* W5O12F2 in Cmmm: DFT-r2SCAN volume 13.9 Å³ per atom
* scandium iridium silicide (ScIr3Si7) in R-3c: DFT-r2SCAN calculated band gap 0.00 eV
* mercury phosphide (HgP2) in Pna21, temperature: 600, bands: hse06, carriers: holes, doping: 19: r²SCAN's bands fitted to HSE06's (with spin-orbit coupling) band gap of the bands used, in HSE06 with spin-orbit coupling 1.91 eV
* Sr2CaGa8 in Immm: DFT-r2SCAN density 5.16 g/cm³, energy above competing phases 5 meV/atom, cohesive energy 3.12 eV/atom, states at Fermi level 0.31 per eV per atom